According to HSE, SrO [Pm-3m] (at 10 GPa) has a me* of 0.47 m₀. Experiment gives SrO (Fm-3m) at ambient pressure an electron mass of 0.77 m_e (polaron, Hall mobility).
At the BEEF-vdW level, TlVF8 [Amm2] (+2% uniaxial strain along [001], other dimensions held) shows a me* of 0.57 m₀.
At the GGA-PBEsol level, vacancy-ordered double perovskite Rb₂SeBr₆ shows a me* of 0.33 m₀.
According to r²SCAN, Cu₆GeWSe₈ [F-43m] (remark: doubtful: the gap is so narrow that the bands may be inverted) has a me* of 0.09 m₀.
At the GGA-PBEsol level, Ba₂CuAg₃O₄ [C2/m] shows a me* of 1.25 m₀.
According to vdW-DF3-opt2, C₁₀H₂Cl₂O₂S₂ [C2/c] has a me* of 3.73 m₀.
According to GGA-PBEsol, CaTl₂Se₂O₈ [R-3m] (on the lattice of SrTl2Se2O8) has a me* of 0.65 m₀.
According to GGA-PBEsol, Zn₅SeTe₄ [Cm] (+3% uniaxial strain along [001]) has a me* of 0.08 m₀.
At the LDA level, BaZrO₃ [P2₁/m] (on the lattice of BaTiO3) shows a me* of 0.57 m₀.
According to v2-sregTM, Sc2S2Se [R3m] has a me* of 0.62 m₀.
At the TASK level, Mg₄Zn₄S₇Se [P3m1] shows a me* of 0.28 m₀.
At the mBEEF level, K2CdTiO4 [I-4] (+1.12% shear strain between [001] and [110]) shows a me* of 0.73 m₀.
According to r²SCAN, Hf₄Te₃Se₅ [Pm] has a me* of 0.41 m₀.
According to rVV10, C₂N₂S₃ [Pnma] (at 2 GPa) has a me* of 0.71 m₀.
At the HSE06+D3(BJ) level, C₆H₁₂N₂S₄ [P-1] shows a me* of 0.62 m₀.
At the r²SCAN level, SrO₂ [Pnma] (at 10 GPa) shows a me* of 1.23 m₀.
According to GGA-PBEsol, Al₄Se₄TeS [Pmm2] (+3% biaxial strain in the (100) plane) has a me* of 0.24 m₀.
At the HSE level, SrMoSe4 [I41/amd] shows a me* of 0.50 m₀.
According to TASK, C5H8Se3 [C2/c] has a me* of 2.71 m₀.
At the LDA level, a sheet of Ge2Bi2S5 (on the lattice of Ge2Bi2Se5) shows a me* of 0.15 m₀.
At the r²SCAN level, CdZn₅SSe₅ [P3m1] shows a me* of 0.13 m₀.
According to GGA-PBEsol, chalcostibite CuSbS₂ (-1.2% uniaxial strain along [010]) has a me* of 0.75 m₀.
At the r2SCAN+D3(BJ) level, C₂₂H₁₂O₂ [P1] shows a me* of 1.67 m₀.
According to LDA, CaBrCl [Cmmm] has a me* of 0.66 m₀.